Calculated properties

Within transition-state theory on rev-vdW-DF2//r2SCAN+rVV10, the reaction O-H* + O-SnBr3* → (O)2SnBr2* + HBr (later ligand exchange; following O-H* + SnBr4 → O-SnBr3* + HBr; the grafted Sn is bonded to one O of the surface) on amorphous SiO2 surface bearing 4.1 OH groups per nm² (surface supercell of 1.45 nm²) (remark: r2SCAN+rVV10 missed its lab check on barriers; one patch of a glass that a learned potential made) is found to have a log10 of the rate coefficient for crossing the barrier, in s⁻¹, at 100 °C of -2.7, a log10 of the rate coefficient for crossing the barrier, in s⁻¹, at 200 °C of 0.5, a log10 of the rate coefficient for crossing the barrier, in s⁻¹, at 300 °C of 2.6 and a log10 of the rate coefficient for crossing the barrier, in s⁻¹, at 400 °C of 4.0.
Within LAK ΔSCF on r2SCAN geometries, a Ga atom (with a share of the trapped electrons; neighbours O at 1.87, 1.89 and 1.91 Å; nearest metal Ga at 2.42 Å; 1.74 Å from the defect) at an O vacancy holding one H (charge -1; as H on metal; the missing O was bonded to 3 Ga; nearest metals Ga at 1.5 Å, Ga at 1.7 Å, Ga at 2.1 Å, Zn at 3.6 Å and Ga at 3.6 Å) in amorphous gallium zinc oxide with an atomic Ga:Zn ratio of 2:1 (remark: not checked against measurements; a learned potential made the glass; metals trap two of the electrons; without the cell's charged background, about 0.2 eV higher per unit of positive charge) is found to have a Ga 2p core-level shift (CLS) from the mean Ga binding energy in the pristine film of -0.80 eV.
A surface In atom (bonded to 5 O, and to F of the adsorbate; 1.7 Å below the adsorbate-free surface's top heavy atom) beside reacted HF (split into F (on In) and H (on O)) on hydroxylated bixbyite In2O3(111), with 3.4 bridging OH per nm² (coverage 0.56 per nm²) was studied in r2SCAN ΔSCF on r2SCAN+rVV10 geometries (remark: its lab check passed, but had no case like this; its calibration, in a metal, may not carry over; other products may be lower), where its binding energy E_b of the indium 3d5/2 level with respect to the vacuum level of the surface without adsorbates (calibrated to one measured line) equals 448.69 eV.
the reaction Zn(C2H5)* + PtF6* → Zn(C2H5)F* + PtF5* on Pt(111) was studied in harmonic transition-state theory on optB88-vdW//rev-vdW-DF2 (remark: the same calculation in rev-vdW-DF2 missed its lab check on barriers; the path may rise further; a lower minimum lies just before the saddle; only an estimate, as no saddle converged; further bonds break past the saddle), where its log10 of the forward rate constant in site⁻¹ s⁻¹ at 200 °C and unit coverages equals 13.0, its log10 of the forward rate constant in site⁻¹ s⁻¹ at 300 °C and unit coverages equals 13.1 and its log10 of the forward rate constant in site⁻¹ s⁻¹ at 400 °C and unit coverages equals 13.1.
A defect pair of B replacing Si and Mg replacing Si (BSi–MgSi) in β-Si3N4 (charge 0, spin 1/2, about C1 symmetry, nucleus: Si with 4 N at 1.70 to 1.92 Å, 2.72 Å from the atom with the most spin) was studied in PBEsol on HSE06 geometries (remark: the isotropic part lacks core polarization), where its A_iso(²⁹Si) equals -40.4 MHz and its axial spin-dipolar term b of the ²⁹Si A-tensor (A∥ = a_iso + 2b) equals -3.81 MHz.
Within r2SCAN, interstitially incorporated Ag in amorphous Ta39Al14N47 (largest interstitial voids as initial sites, relaxed, arithmetic mean over sites) (remark: not checked against measurements; a learned potential made the glass) is found to have a solution energy referenced to bulk Ag of 2.45 eV.
SiHCl3* scission to SiHCl2* + Cl* on Si-terminated PtSi (011) (axis convention b < a < c) precovered by 15.8 Si nm⁻² (A = 1.58 nm²) was studied in rev-vdW-DF2 (remark: this method missed its lab check on clean surfaces' barriers; the search may have missed a lower arrangement of the layer; the saddle is mainly another motion than the bond's breaking), where its forward activation barrier from the adsorbed reactant equals 0.48 eV and its transition-state energy referenced to the vapor-phase reactant equals 0.04 eV.
wurtzite AlN with 16.7% Mg and 16.7% Ti on the cation sublattice ((0001) film with ε_xx = ε_yy = +1% in the film plane, one Al32Mg8Ti8N48 SQS supercell, all dipoles reversed together via the layered hexagonal structure) was studied in PBEsol (remark: the same calculation in r2SCAN+rVV10 missed its lab check; real films switch at far lower fields), where its E_c (intrinsic, max. path slope, forward) equals 16.8 MV/cm and its intrinsic coercive field from max. dE/dP along the path, backward switching equals 16.4 MV/cm.